r2SCAN + transition-state theory run on two H sitting in one O vacancy of amorphous In-Ga oxide having In:Ga = 3:1, mean value over the sites (remark: a learned potential made the glass; not checked against measurements; in r2SCAN it would probably ionise first at some sites) finished: log10 of the hop rate (s⁻¹) for the lowest-barrier H jump between metal atoms, charge state 0, 100 °C = 3.1, log10 of the hop rate (s⁻¹) for the lowest-barrier H jump between metal atoms, charge state 0, 250 °C = 6.0, log10 of the hop rate (s⁻¹) for the lowest-barrier H jump between metal atoms, charge state 0, 400 °C = 7.6
HISS + transition-state theory with r2SCAN prefactors run on interstitial H in amorphous Ga-Zn oxide (Ga:Zn = 2:1), mean over sites (remark: a learned potential made the glass; not checked against measurements) finished: log10(rate/s⁻¹) at T = 100 °C, hydroxyl formation from H bound to metal, lowest-barrier hop, defect charge -1 = -10.1, log10(rate/s⁻¹) at T = 250 °C, hydroxyl formation from H bound to metal, lowest-barrier hop, defect charge -1 = -3.4, log10(rate/s⁻¹) at T = 400 °C, hydroxyl formation from H bound to metal, lowest-barrier hop, defect charge -1 = 0.3
DD-PBE0 + transition-state theory with r2SCAN prefactors run on V_O filled by two H in low-density amorphous InGaZnO₄ (mass density 4.75 g/cm³), mean value over the sites (remark: a learned potential made the glass; not checked against measurements; a larger cell would probably lower r2SCAN's barrier at some sites) finished: log10 of the lowest-barrier hop rate per second, two H on metals → H₂, charge 0, 100 °C = -5.2, log10 of the lowest-barrier hop rate per second, two H on metals → H₂, charge 0, 250 °C = 0.1, log10 of the lowest-barrier hop rate per second, two H on metals → H₂, charge 0, 400 °C = 3.1
r2SCAN + transition-state theory run on H at an interstitial site in amorphous In-Ga oxide (In:Ga = 2:1 at. ratio), mean value over the sites (remark: a learned potential made the glass; not checked against measurements) finished: order of magnitude (log10) of the per-second rate at which the proton moves to another O by its lowest-barrier hop at 100 °C, charge state +1 = 4.8, order of magnitude (log10) of the per-second rate at which the proton moves to another O by its lowest-barrier hop at 250 °C, charge state +1 = 7.1, order of magnitude (log10) of the per-second rate at which the proton moves to another O by its lowest-barrier hop at 400 °C, charge state +1 = 8.4
HSE06 + transition-state theory with r2SCAN prefactors run on V_O-2H complex in a-InGaZnO with In:Ga:Zn = 1:3:2, mean value over the sites (remark: a learned potential made the glass; not checked against measurements) finished: log10 of the hop rate (s⁻¹) for the lowest-barrier H jump between metal atoms, charge state 0, 100 °C = 4.7, log10 of the hop rate (s⁻¹) for the lowest-barrier H jump between metal atoms, charge state 0, 250 °C = 6.6, log10 of the hop rate (s⁻¹) for the lowest-barrier H jump between metal atoms, charge state 0, 400 °C = 8.1
r2SCAN + transition-state theory run on H at an interstitial site in amorphous Ga-Zn oxide (Ga:Zn = 1:2 at. ratio), mean value over the sites (remark: a learned potential made the glass; not checked against measurements; in r2SCAN it would probably ionise first at some sites) finished: log10 of the hop rate (s⁻¹) for the lowest-barrier H jump between metal atoms, charge state -1, 100 °C = 2.3, log10 of the hop rate (s⁻¹) for the lowest-barrier H jump between metal atoms, charge state -1, 250 °C = 5.4, log10 of the hop rate (s⁻¹) for the lowest-barrier H jump between metal atoms, charge state -1, 400 °C = 7.2
HISS + transition-state theory with r2SCAN prefactors run on H₂_i molecule in a-In-Ga-Zn-O at an In:Ga:Zn atomic ratio of 3:1:2, mean across sites adjacent to voids (remark: a learned potential made the glass; not checked against measurements) finished: log10 rate constant (s⁻¹) for the lowest-barrier conversion of H₂ into one metal-bound H and a hydroxyl, q = 0, T = 100 °C = 3.7, log10 rate constant (s⁻¹) for the lowest-barrier conversion of H₂ into one metal-bound H and a hydroxyl, q = 0, T = 250 °C = 6.0, log10 rate constant (s⁻¹) for the lowest-barrier conversion of H₂ into one metal-bound H and a hydroxyl, q = 0, T = 400 °C = 7.3
HSE06 (relaxed in HSE06) + transition-state theory with r2SCAN prefactors run on H at an interstitial site in amorphous In-Zn oxide (In:Zn = 1:1 at. ratio), mean value over the sites (remark: a learned potential made the glass; not checked against measurements; in r2SCAN it would probably ionise first at some sites; a larger cell would probably lower r2SCAN's barrier at some sites) finished: log10 of the hop rate (s⁻¹) for the lowest-barrier H jump between metal atoms, charge state -1, 100 °C = 2.2, log10 of the hop rate (s⁻¹) for the lowest-barrier H jump between metal atoms, charge state -1, 250 °C = 5.3, log10 of the hop rate (s⁻¹) for the lowest-barrier H jump between metal atoms, charge state -1, 400 °C = 7.0